{"formula": "amorphous Ga-Zn oxide (Ga:Zn = 1:1)", "case": "Ga atom (bonded to 4 O; 3.18 Å from the defect) at an O vacancy holding one H (charge -1; as H on metal; the missing O was bonded to 1 Ga and 3 Zn; nearest metals Zn at 1.7 Å, Zn at 1.9 Å, Ga at 2.2 Å, Zn at 2.6 Å and Ga at 3.2 Å)", "xc": "r²SCAN", "remark": "not checked against measurements; a learned potential made the glass; metals trap two of the electrons; without the cell's charged background, about 0.2 eV higher per unit of positive charge; with the core hole its sign may differ", "initial-state Ga 1s binding-energy shift (relative to its element's mean in the defect-free film) [eV]": -0.56, "initial-state Ga 1s binding-energy shift (relative to the same atom without the defect) [eV]": -0.27}
{"formula": "bare Ir(111)", "case": "C atom (in C6H5CoO; bonded to H, 2 C and Co; one of 5 alike) of the adsorbed product of the step CoCp(CO)2 → Co(C5H5)(CO)* + CO*, coverage 0.98 per nm²", "xc": "r²SCAN ΔSCF on r²SCAN+rVV10 geometries", "remark": "not checked against measurements; the product may have lower forms", "core-level C 1s binding-energy shift (relative to C bonded to H, 2 C and Co in gaseous CoCp(CO)2, after adding the adsorbate-free surface's work function) [eV]": -1.27, "initial-state part of the C 1s shift (relative to C bonded to H, 2 C and Co in gaseous CoCp(CO)2, after adding the adsorbate-free surface's work function) [eV]": 1.12}
{"formula": "HCN/TaSi2(10-12) (Si-terminated, Si precoverage 7.9 nm⁻²)", "case": "surface cell area 1.53 nm²", "xc": "rev-vdW-DF2", "shortest bond from adsorbate C to surface Si [Å]": 1.90, "shortest bond from adsorbate C to surface Ta [Å]": 2.36, "shortest bond from adsorbate N to surface Si [Å]": 1.77, "shortest bond from adsorbate N to surface Ta [Å]": 2.40, "C-H bond length within the adsorbate [Å]": 1.10, "C-N bond length within the adsorbate [Å]": 1.33}
{"formula": "C-type Y2O3", "case": "N_{O}-Ge_{Y} complex, charge -1, spin 1/2, on the Y site with 6 O at a mean 2.28 Å, about C1 symmetry, nucleus: N with 1 Ge at 1.82 Å and 3 Y at 2.30 to 2.41 Å, part of the defect, 1.82 Å from the atom with the most spin", "xc": "r²SCAN on HSE06 geometries", "remark": "this charge is never the stable one", "quadrupole coupling eQVzz/h of ¹⁴N [MHz]": 2.17, "net spin on the atom (in its Voronoi cell) [electrons]": 0.161}
{"formula": "gas-phase dissociative ionization e⁻ + TiF3(NMe2) → TiF2(NMe2) + F⁺ + 2 e⁻", "xc": "CCSD(T)//ωB97X-D3(BJ)", "remark": "not checked against measurements; some of this molecule's thresholds have a large triples correction", "thermochemical threshold energy at 0 K [eV]": 23.27}
{"formula": "gas-phase ligand exchange Ti(N(CH3)2)2Cl2 + SiH2Cl2 → Ti(N(CH3)2)Cl3 + SiH2ClN(CH3)2", "xc": "ωB97M-V//ωB97X-D3(BJ)", "remark": "not checked against measurements", "reaction enthalpy at 298 K [kJ/mol]": -27.7, "Gibbs energy of reaction at 100 °C and 1 bar [kJ/mol]": -28.8, "Gibbs energy of reaction at 200 °C and 1 bar [kJ/mol]": -29.0, "Gibbs energy of reaction at 300 °C and 1 bar [kJ/mol]": -29.1, "Gibbs energy of reaction at 400 °C and 1 bar [kJ/mol]": -29.2}
{"formula": "CaF2", "sg": "Fm-3m", "case": "La on Ca's site, net spin 1 μB at charge 0 and 0 μB at charge -1, in a metastable form at charge -1", "xc": "HSE", "remark": "from an extrapolated curve; such barriers missed their lab check, and real ones can be far lower", "Marcus capture barrier (electron capture at charge 0) [eV]": 0.30}
{"formula": "amorphous 2:1:3 indium-gallium-zinc oxide", "case": "O atom (neighbours In at 2.13 Å (which has 5 O), In at 2.16 Å (5 O), In at 2.23 Å (6 O), In at 2.27 Å (6 O); 2.84 Å from the defect) at an O vacancy (charge 0; the missing O was bonded to 1 In, 1 Ga and 1 Zn; nearest metals Ga at 1.7 Å, Zn at 1.7 Å, In at 2.2 Å, In at 3.0 Å and Zn at 3.3 Å), broadened by 1 eV, energy scale aligned to the experimental peak of ZnO", "xc": "r²SCAN with half a core hole", "remark": "such values missed their lab check; a learned potential made the glass", "onset of the O K-edge absorption (where the cross-section reaches 0.25 Mb) [eV]": 531.10, "centroid of the O K-edge absorption (over 528 to 548 eV) [eV]": 538.23, "peak energy of the O K-edge absorption (1st of 2 peaks) [eV]": 533.3, "peak energy of the O K-edge absorption (2nd of 2 peaks) [eV]": 538.9}
{"formula": "amorphous ZnSnO3", "case": "one H2 molecule", "xc": "rev-vdW-DF2 on r²SCAN+rVV10 geometries", "remark": "not checked against measurements; a learned potential made the glass; for the intact gas, which may also react with the glass; in some cells a lower site may be missing", "solution energy at the lowest site (from the free gas, negative if bound, median over 3 cells) [eV]": 0.37}
{"formula": "BN", "sg": "#216", "case": "V_{N}-C_{N} complex, charge -1, spin 1/2, about Cs symmetry, nucleus: B with 4 N at 1.54 to 1.57 Å, 5.16 Å from the atom with the most spin, mean of 2 alike", "xc": "PBEsol on HSE06 geometries", "isotropic ¹¹B hyperfine coupling a [MHz]": 8.20, "axial ¹¹B hyperfine coupling b (A∥ = a + 2b) [MHz]": 1.12, "quadrupole coupling eQVzz/h of ¹¹B [MHz]": -0.29, "net spin on the atom (in its Voronoi cell) [electrons]": 0.009}
{"formula": "bare monoclinic ZrO2(-111)", "case": "ordered monolayer of the amine C10H6F17N (R-NH2 → RNH2*, R = 1H,1H,2H,2H-perfluorodecyl)", "xc": "rev-vdW-DF2", "remark": "not checked against measurements; a small difference, which magnifies errors", "reaction energy per added molecule (on going from 2.25 to 3.38 per nm², negative if favourable) [eV]": -1.2}
{"formula": "amorphous-phase Nb2O5", "case": "reaction Nb-O + CH3OH → Nb-OCH3 + H-O of one molecule with one Nb-O bond, one bond chosen for product stability, 1.8 Å long, coordination 5 O at the attacked Nb and 2 Nb at the leaving O, angle at that O 142°", "xc": "r²SCAN on r²SCAN+rVV10 geometries", "remark": "barely checked against measurements; a learned potential made the glass; other bonds change too; probably about 0.2 eV too low, to judge by coupled cluster on molecules; the search is unsure in glasses with a metal; the attacked bond doesn't fully break", "transition-state energy (relative to the free gas and the empty glass) [eV]": 0.87, "activation barrier (from the molecule's lowest state beside the bond) [eV]": 0.91}